Calculated properties

We ran r2SCAN+rVV10 on Mg₅N₃ (magnesium nitride) (Cmcm, No. 63) and found that its computed band gap is 0.0 eV. We ran vdW-DF3-opt2 on CaMoS₄ (calcium molybdenum sulfide) (C2/m, No. 12) and found that its magnetic moment per atom is 0.0 Bohr magnetons per atom. When AsO (P21/c) is calculated with r2SCAN+rVV10, the V/N is 16 Å^3/atom. We ran r2SCAN+rVV10 on Al₂C₅Cd₂Ti₉Tl₂ (R3m, No. 160) and found that its V/N is 15 Å^3/atom. When TlTaS₂ (thallium tantalum sulfide) (P6₃/mmc, No. 194) is calculated with r2SCAN+rVV10, the ΔE_f is -1.0 eV/atom. When Ba3SrO4 (Pm-3m) is calculated with HSE06, the computed smallest direct gap is 3.46 eV. When the (321) surface of Zn16S15 (I-43m) is calculated with r2SCAN, the surface formation energy is 0.7 J/m^2. We ran r2SCAN on the (001) facet of HfMoSi (hafnium molybdenum silicide) (Pnma, No. 62) and found that its surface formation energy is 2.6 J/m^2. We ran r2SCAN on the intermetallic SmCoGa₅(112) surface (P4/mmm, No. 123) (no spin) and found that its surface formation energy is 1.2 J/m^2. We ran r2SCAN on Hf8Cd2Al2N5 (P3m1) and found that its V/N is 15 Å^3/atom. When Na3Ga3Sb4 (I-43d) is calculated with r2SCAN, the ΔE_f is -0.3 eV/atom. We ran r2SCAN on the (011) facet of Hf₃Zr₉O₂₃ (hafnium zirconium oxide) (P1, No. 1) and found that its surface formation energy is 1.3 J/m^2. We ran r2SCAN+rVV10 on Pr4Bi2O (I4/mmm) (remark: 4f moments left out) and found that its magnetic moment per atom is 0.0 Bohr magnetons per atom. We ran r2SCAN on intermetallic Mg₅RhPd₅Pb (I4̄m2, No. 119) and found that its magnetic moment per atom is 0.0 Bohr magnetons per atom. When Mo2Au2CO2 (R-3m) is calculated with r2SCAN, the magnetic moment per atom is 0.0 Bohr magnetons per atom. We ran HSE06 on Cs7Ga9S16 (P2) and found that its computed band gap is 3.5 eV. We ran r2SCAN on HfK₂O₄ (C2/c, No. 15) and found that its density is 4.62 g/cc, its E_hull (compound itself excluded from the hull) is 38 meV per atom and its crystal binding energy relative to isolated atoms is 5.13 eV/atom. When the hydrogen interstitial (Hᵢ) in Li₂CaSn₂Te₄ (lithium calcium tin telluride) (R3̄m, No. 166) is calculated with r2SCAN, against HSE06's band edges, the donor level below the CBM is 1.14 eV, the acceptor level position above E_v is 0.44 eV, the depth of the defect's deepest level from the nearer band edge is 0.44 eV and the ΔE_form(H_i, q = +1) at the VBM is 1.47 eV. We ran r2SCAN on MnRu3Ga4 (Im-3m) and found that its shear modulus of elasticity is 99 GPa and its Young's modulus is 254 GPa. When the (111) facet of Mn₃Co₄Ge₆ (manganese cobalt germanide) (Cmm2, No. 35) is calculated with RPBE, the surface formation energy is 1.2 J/m^2. When TlF (thallium(I) fluoride) (P4/nmm, No. 129) is calculated with r2SCAN+rVV10, the magnetic moment per atom is 0.0 Bohr magnetons per atom. We ran r2SCAN on As₁₅Ge₈NaSeZn₇ (P1, No. 1) and found that its V/N is 23 Å^3/atom. When LiN₄Si₂V (P6₃/mmc, No. 194) is calculated with HSE06, the computed smallest direct gap is 1.59 eV. We ran r2SCAN+rVV10 on AsBa₅KO₂Si (Pmc2₁, No. 26) and found that its magnetic moment per atom is 0.0 Bohr magnetons per atom.